[r2SCAN] orthorhombic MoN (Pnma), Mg dissolved, Δμ_i ≤ 0 and vacancy E_f ≥ 0 as the only bounds on the rich limits, no limits from other compounds (remark: this method missed its lab check; the perfect host can distort, which makes this less sure; this route is in doubt): Mo-rich equilibrium activation enthalpy of diffusion via V_Mo, with its most stable site as the zero of energy = 3.57 eV, N-rich equilibrium activation enthalpy of diffusion via V_Mo, with its most stable site as the zero of energy = 2.55 eV
[optB86b-vdW on r2SCAN geometries] MoP (P-6m2), dissolved Ag, rich limits set by the pure elements or spontaneous vacancies, ignoring other compounds (remark: the same calculation in r2SCAN missed its lab check; this route is in doubt): Mo-rich equilibrium activation enthalpy of diffusion via V_Mo, with its most stable site as the zero of energy = 6.60 eV, P-rich equilibrium activation enthalpy of diffusion via V_Mo, with its most stable site as the zero of energy = 4.54 eV
[PBEsol on r2SCAN geometries] Mo3Si (Pm-3n), dissolved Ta, rich limits set by the pure elements or spontaneous vacancies, ignoring other compounds (remark: the same calculation in r2SCAN missed its lab check; this route is in doubt): Mo-rich equilibrium activation enthalpy of diffusion via V_Mo, with its most stable site as the zero of energy = 5.57 eV, Si-rich equilibrium activation enthalpy of diffusion via V_Mo, with its most stable site as the zero of energy = 5.07 eV
[RPBE on r2SCAN geometries] tetragonal MoSi2 (I4/mmm), Nb dissolved, Δμ_i ≤ 0 and vacancy E_f ≥ 0 as the only bounds on the rich limits, no limits from other compounds (remark: the same calculation in r2SCAN missed its lab check; may not be converged with the cell's size; this route is in doubt): Mo-rich equilibrium activation enthalpy of diffusion via V_Mo, with its most stable site as the zero of energy = 9.42 eV, Si-rich equilibrium activation enthalpy of diffusion via V_Mo, with its most stable site as the zero of energy = 8.03 eV